Simulation summary

Crystal & Space group & Case & Functional & Remark & Result \\
\hline
fluorinated wurtzite ZnO(101̄0) with 11.9 F per nm² & - & surface F atom (bonded to 2 Zn, and to In of the adsorbate; 0.1 Å below the adsorbate-free surface's top heavy atom) beside reacted InMe3 (split into C2H6In (on F and O) and CH3 (on Zn)), surface concentration Γ = 0.75 nm⁻² & r²SCAN ΔSCF on r²SCAN+rVV10 geometries & its lab check passed, but had no case like this; the surface is metastable, as it has a lower form; other products may be lower & core-level F 1s binding energy (from the vacuum level of the adsorbate-free surface, calibrated to one measured line) 691.16 eV \\
SiH₂Cl₂(ads) → SiHCl₂(ads) + H(ads) on C54 TiSi₂(111) (Si termination, C₆H₆ precoverage 1.7 nm⁻²) & - & lateral cell area: 1.82 nm² & r²SCAN+rVV10//rev-vdW-DF2 & the same calculation in rev-vdW-DF2 missed its lab check on clean surfaces' barriers; it may split as it lands & activation barrier from the adsorbed reactant 0.11 eV \\
vacancy-compensated Ag-doped Pca2₁ Hf₀.₅Zr₀.₅O₂, Ag on 6.25% of cation sites and vacancies on 4.69% of O sites & - & relaxed lattice parameters and positions (zero stress), one Hf₁₅Zr₁₅Ag₂O₆₁ SQS, no configurational averaging & LDA & not checked against measurements & lattice constant a 5.169 Å; lattice constant b 5.003 Å; lattice constant c 5.052 Å \\
HF₂⁻ attack on Si(SiH₃)₃–Cl (molecular model of silicon after a halogen etch) in water with rupture of the Si–Cl bond & - & 1 M etchant, no further explicit water, associative path & ωB97M-V/SMD//B3LYP-D4 & this method missed its lab check; no saddle was found, so a constrained structure stands in for it; in ωB97M-V/SMD it lies below a neighboring minimum, so is no barrier from that side; with so few waters the separated reactants lie too high, so the etchant seems too reactive & Gibbs energy of the first transition state relative to the separated reactants (Si-F forms and H transfer, 25 °C) 21.2 kJ/mol \\
initially unpassivated rhodium (111) surface with iodine adsorbed to an areal density of 5.4 atoms/nm² & - & reaction HI(g) → I(surface) + 1/2 H2(g), A = 0.75 nm² per surface cell & r²SCAN+rVV10 & this method missed its lab check; r2SCAN+rVV10's magnetism here may be an artefact & mean reaction energy (from zero up to this coverage) -2.40 eV \\
wurtzite aluminum nitride & P6₃mc, #186 & complex of a hydrogen interstitial and a germanium-on-aluminum substitution (Hᵢ–Ge_Al), charge -1, spin 1/2, about Cs symmetry, nucleus: N with 3 Al at 1.84 Å, 2.3 Å from the atom with the most spin & HSE06 & this charge is never the stable one & principal ¹⁴N hyperfine value (smallest in size) 66.8 MHz; principal ¹⁴N hyperfine value (middle in size) 66.8 MHz; principal ¹⁴N hyperfine value (largest in size) 88.7 MHz; core-polarization part of the isotropic ¹⁴N hyperfine coupling -6.12 MHz \\
α-alumina & R3̄c, #167 & complex of an yttrium-on-aluminum substitution and a carbon-on-oxygen substitution (Y_Al–C_O), charge -1, spin 1/2, about C1 symmetry, nucleus: O with 4 Al at 1.85 to 2.04 Å, 2.66 Å from the atom with the most spin & DD-PBE0 on HSE06 geometries & - & isotropic ¹⁷O hyperfine coupling a -21.2 MHz; axial ¹⁷O hyperfine coupling b (A∥ = a + 2b) -5.74 MHz; quadrupole coupling eQVzz/h of ¹⁷O 2.95 MHz; net spin on the atom (in its Voronoi cell) 0.036 electrons \\
gaseous Ni(OH)(hfac) & - & name: (hexafluoroacetylacetonato)(hydroxo)nickel & G0W0@ωB97X-D3(BJ)//ωB97X-D3(BJ) & not checked against measurements & binding energy of occupied level 13 (counted from the highest, with levels of like energy grouped) 13.0 eV; binding energy of occupied level 14 (counted from the highest, with levels of like energy grouped) 13.1 eV; binding energy of occupied level 15 (counted from the highest, with levels of like energy grouped) 13.4 eV; binding energy of occupied level 16 (counted from the highest, with levels of like energy grouped) 14.4 eV; binding energy of occupied level 17 (counted from the highest, with levels of like energy grouped) 14.5 eV; binding energy of occupied level 18 (counted from the highest, with levels of like energy grouped) 14.6 eV \\
ZnTe (space group F-43m) doped with As to 1.1×10²¹ cm⁻³ (6.25% substitution of Te) & - & periodic dopant array, charge state q = 0, cell fixed to the undoped r2SCAN+rVV10 lattice, no SOC & r2SCAN & not checked against measurements & Fermi level below the valence band edge 0.231 eV; Fermi level below the conduction band edge 1.996 eV \\
diamond-cubic Ge & Fd-3m & vanadium (V, which isn't a vacancy) on Ge's site, at the measured lattice, charge -1, spin 1, about Td symmetry, nucleus: Ge with 4 Ge at 2.44 to 2.45 Å, 6.19 Å from the atom with the most spin, mean of 12 alike & r²SCAN on HSE06 geometries & the isotropic part lacks core polarization & isotropic ⁷³Ge hyperfine coupling a 1.18 MHz; axial ⁷³Ge hyperfine coupling b (A∥ = a + 2b) 0.10 MHz \\
CdTe & F-43m & interstitial H at the Cd core of the 30° Shockley partial, Burgers vector 1/6⟨112⟩, line along ⟨110⟩, glide plane (111), core structure: glide set, unreconstructed, one defect per 18.5 Å of line & r2SCAN & this method missed its lab check in Si; includes the potential of a charged line, which depends on the cell & binding energy to the dislocation (positive if they attract, Fermi level 0.36 eV above the valence band) 0.37 eV; binding energy to the dislocation (positive if they attract, Fermi level 1.12 eV above the valence band) 1.68 eV \\
wurtzite Al₀.₆₇Sc₀.₃₃N(0001) thin-film capacitor with its top and bottom Pt(111) electrodes shorted together & - & 8 cation planes thick, ordered alloy with zigzag chains of the rarer cation, fcc Pt strained to fit the film, abrupt single-domain model, with 1 N removed and 1 O added for each outermost cation at its top interface, polarized away from the top interface & r²SCAN+rVV10 & not checked against measurements & out-of-plane electric field in the film (negative if it opposes the polarization) 2.3 MV/cm \\
perovskite BaTiO₃ supercell of 8 formula units with 1 Ti replaced by Zn and another 2 by Nb & - & minimum-energy configuration among those sampled, fully optimized, Cm symmetry, a ≤ b ≤ c in pseudocubic notation & LDA & not checked against measurements; includes local shifts around the defects & mean polar displacement of Ti along a 0.079 Å; mean polar displacement of Ti along b 0.079 Å; mean polar displacement of Ti along c 0.057 Å \\
monoclinic HfO₂(1̄11) hydroxylated to 2.3 bridged and 2.3 terminal OH groups/nm² & - & O atom (in C8H20N2OTa; bonded to H and Ta, and to Hf of the surface) of the adsorbed product of the step O-Ta(NtBu)(NEt2)2* + H2O → O-Ta(NtBu)(NEt2)(OH)* + HNEt2 (earlier: Ta(NtBu)(NEt2)3 binds at O-H and loses NEt2 as HNEt2), surface concentration Γ = 0.76 nm⁻² & PBEsol ΔSCF on r²SCAN+rVV10 geometries & not checked against measurements; the product may have lower forms & core-level O 1s binding-energy shift (relative to O bonded to 2 H in gaseous H2O) -2.74 eV \\
diamond(111), with one H on each top C atom & - & recoil ejection of C from the surface, kick along the outward normal to C, 4 C-C bonds to the surface, 1.59 Å below the highest atom, 0.88 nm² cell at 0 K & PBEsol on r²SCAN geometries & the same calculation in r2SCAN missed its lab check on differences between elements' cohesive energies & frozen-atom removal energy (to take neutral C far away with every atom frozen) 16.34 eV \\
atomic H on the (110) facet of CoAl terminated by both Al and Co, precovered with 7.7 CH₃ per square nanometre & - & lateral cell area: 0.91 nm² & r²SCAN+rVV10//rev-vdW-DF2 & the same calculation in rev-vdW-DF2 missed its lab check on clean surfaces; the slab's lower magnetic state isn't used & formation energy (against H2(g)) -0.62 eV; change in adsorption energy from the clean surface (positive if weaker) 0.23 eV \\
Mo-site Hf in amorphous MoN & - & averaged over the different sites & PBEsol on r²SCAN geometries & not checked against measurements; a learned potential made the glass & substitution energy (against bulk Hf and bulk Mo) -1.79 eV \\
cubic silicon & Fd3̄m, #227 & undissociated screw dislocation with interstitial Ag at its core,, Burgers vector 1/2⟨110⟩, line along ⟨110⟩, core structure: glide set, reconstructed with a double period, one defect per 15.4 Å of line & r2SCAN & - & distance from Ag to its nearest atom (in the bulk, charge +1) 2.50 Å; Löwdin charge of Ag (in the bulk, charge +1) 0.88 e \\
aqueous Si–H hydrolysis on silicon with NH₃ as promoter (cluster model: Si(SiH₃)(OH)₂-H) & - & associative attack at 1 molar etchant, with 3 more water molecules included explicitly & r²SCAN-D4/SMD//B3LYP-D4 & this method missed its lab check & Gibbs energy barrier at 25 °C (largest rise from the reactants or any minimum reached first) 44.9 kJ/mol; log10 of the Eyring rate per bond in s⁻¹ (25 °C, 1 mol/L of etchant) 4.9 \\
a shorted capacitor of polar (Pca21) ZrO2 (111) between Pd(111) electrodes & - & 6 cation planes thick, fcc Pd strained to fit the film, abrupt single-domain model, polarization counted from cubic fluorite & RPBE on r²SCAN+rVV10 geometries & not checked against measurements & out-of-plane electric field in the film (negative if it opposes the polarization) -1.0 MV/cm \\
a-In-Zn-O (cation ratio In:Zn = 2:1) & - & H atom (of a hydroxyl; nearest O at 0.988 and 1.77 Å; its O has In at 2.25 Å (which has 6 O), In at 2.26 Å (5 O), In at 2.39 Å (6 O)) at interstitial H (charge -1; as a hydroxyl; nearest metals In at 2.6 Å, In at 2.8 Å, In at 2.8 Å, In at 2.8 Å and In at 3.2 Å) & HSE06 on r²SCAN geometries & such values missed their lab check, which had only other elements; a learned potential made the glass; it may ionize in a larger cell; metals trap two of the electrons, and in HSE06 such forms are almost never as stable as charge +1; includes a lasting rearrangement of the glass & quadrupole coupling C_Q of ²H 0.224 MHz; field-gradient asymmetry η 0.01 \\
amorphous oxide with a metal composition of In:Ga:Zn = 3:1:1 & - & In atom (bonded to 6 O; 3.62 Å from the defect) at an O vacancy with one H 2.8 Å away (charge -1; as H on metal; the missing O was bonded to 3 In and 1 Ga; the metals nearest to the vacant site are Ga at 1.4 Å, In at 2.0 Å, In at 2.5 Å, In at 3.6 Å and Ga at 3.9 Å) & HSE06 on r²SCAN geometries & such values missed their lab check, which had only other elements; a learned potential made the glass; metals trap two of the electrons, and in HSE06 such forms are almost never as stable as charge +1 & quadrupole coupling C_Q of ¹¹⁵In -118 MHz \\
Ta substituting for W at the (211) twin boundary in C11b WSi2 & - & substituting for W 1.6 Å from the boundary plane, one solute atom per 0.85 nm² & r2SCAN & not checked against measurements & segregation energy from a substitutional site in bulk WSi2 (negative if bound) 0.01 eV \\
amorphous oxide with a metal composition of In:Ga:Zn = 2:2:1 & - & O atom (neighbours Ga at 1.88 Å (which has 4 O), Ga at 1.90 Å (4 O), In at 2.12 Å (6 O)), pristine structure from quench run 7, 1 eV line broadening, absolute energy scale set by the measured peak of ZnO & LAK with a full core hole on r²SCAN geometries & not checked against measurements; a learned potential made the glass & peak cross-section of the O K-edge absorption (1st of 3 peaks) 1.20 Mb; peak cross-section of the O K-edge absorption (2nd of 3 peaks) 0.94 Mb; peak cross-section of the O K-edge absorption (3rd of 3 peaks) 0.35 Mb \\